amorphous SiO2 of ordinary density, built by bond switching, one HCl molecule, at one cell's lowest site, centred 2.74 Å from the nearest atom of the undisturbed glass, closest contact H to O 1.74 Å
functional: rev-vdW-DF2 on r²SCAN+rVV10 geometries
remark: not checked against measurements; the glass is a bond-switching model
solution energy E_sol (gas-phase reference, negative = bound): -0.26 eV

OH⁻ attack on Si(SiH₃)₃–Br (molecular model of silicon after a halogen etch) in water with rupture of the Si–Br bond, 3 further explicit waters, etchant at 1 mol/L, direct path with no adduct
functional: PBE0-D3(BJ)/SMD//B3LYP-D4
remark: this method missed its lab check; rough, as its top isn't a saddle
Δ‡G at 25 °C (greatest increase from the reactants or any preceding local minimum): 34.9 kJ/mol
per-bond log10 TST rate (rate in s⁻¹) for 1 M etchant at T = 25 °C: 6.7

the gas-phase protolysis WO(OH)3Cl + H2O → WO(OH)4 + HCl
functional: PW6B95-D3(BJ)//ωB97X-D3(BJ)
remark: the same calculation in ωB97M-V missed its lab check on transition metals' reaction enthalpies
ΔH_rxn at 298 K: 26.5 kJ/mol

amorphous indium zinc oxide with an atomic In:Zn ratio of 1:3, Zn atom (bonded to 4 O; 3.23 Å from the defect) at an O vacancy holding one H (charge -1; as H on metal; the missing O was bonded to 1 In and 3 Zn; nearest metals Zn at 1.9 Å, Zn at 2.1 Å, Zn at 2.1 Å, In at 2.2 Å and Zn at 3.1 Å)
functional: r2SCAN
remark: such values missed their lab check; a learned potential made the glass; it may ionize in a larger cell; metals trap two of the electrons, and in HSE06 such forms are almost never as stable as charge +1
⁶⁷Zn C_Q: -26.7 MHz
ηQ: 0.47

a Ga vacancy near the interface of pseudomorphic Al0.25Ga0.75N on GaN(0001), 6.2 Å into the GaN from interface 1, the Ga face, (0001), of GaN against Al0.25Ga0.75N, at a site bonded to 4 N
functional: HSE06
remark: one site in one model; a metastable level; the defect moves or rebonds away from this site; a broken-symmetry spin state; this method missed its lab check; includes rebonding
vertical charge transition level above the GaN VBM (charge +2 → +1): 1.99 eV
E(q = +1, geometry of q = +2) − E(q = +1, relaxed geometry): 1.03 eV
mass-weighted displacement ΔQ between charge states +2 and +1: 12.0 amu^½ Å

MoSi₂ [I4/mmm], fluorine trapped by the molybdenum vacancy, F next to 1 Si
functional: r2SCAN
Bader charge on F: -0.94 e
Bader atomic volume of fluorine: 10.0 Å³

TiSi [Pnma], Pt at the Ti position (PtTi), rich limits set by the pure elements or spontaneous vacancies, ignoring other compounds
functional: PBEsol on r²SCAN geometries
remark: not checked against measurements
heat of solution of bulk platinum at the Ti-rich limit: 1.89 eV
heat of solution of bulk platinum at the Si-rich limit: 0.18 eV

surface reaction CH₃CH₂OH(ads) → CH₃CH₂O(ads) + H(ads) on Cp-covered Ir(111) (1.9 Cp nm⁻²), 1.61 nm² cell
functional: r²SCAN+rVV10//rev-vdW-DF2
remark: not checked against measurements; the layer has a lower arrangement that the search missed
reaction energy with each species adsorbed separately: -0.04 eV

clean W(110), ordered monolayer of the carboxylic acid C12H24O2 (R-COOH → RCOO* + ½ H2, R = undecyl), 4.04 molecules per nm², 2 per cell
functional: rev-vdW-DF2
remark: not checked against measurements; a carboxylate has bent over, and binds through its carbon too
average reaction energy per adsorbate (uncoated surface and gas as reference, negative = favourable): -2.96 eV
reaction energy per unit area relative to the uncoated surface and gas-phase molecules (negative = favorable): -12.0 eV/nm²

GaAs [F-43m], P on Ga's site at the Ga core of the 90° Shockley partial, Burgers vector 1/6⟨112⟩, line along ⟨110⟩, glide plane (111), core structure: glide set, with the double-period reconstruction, one defect per 16.0 Å of line
functional: r2SCAN
remark: not checked against measurements
bulk defect level (+2/+1) above Ev: 0.45 eV
bulk defect level (+1/0) above Ev: 0.73 eV

BaTiO₃–CaTiO₃ perovskite superlattice with (001) orientation, 1 and 1 cation planes in turn, stress-free, space group Pmm2, pseudocubic axes a ≤ b
functional: PBEsol on r²SCAN+rVV10 geometries
remark: this method missed its lab check
a-axis high-frequency permittivity ε∞: 6.10
relative permittivity at optical frequencies for E ∥ b: 5.41
optical dielectric constant along the c axis: 6.09

clean GaP(110), etch step *GaF2 + HF(g) → *GaF2-F + H (on 1 P), where F is shared with Ga (HF splitting its H-F bond; once the site has reacted with 2 HF), 1.25 nm² cell
functional: rev-vdW-DF2//r²SCAN+rVV10
remark: not checked against measurements
E_ads before reaction (negative = bound): -0.72 eV
reaction energy from the separated reactants to the product: -0.80 eV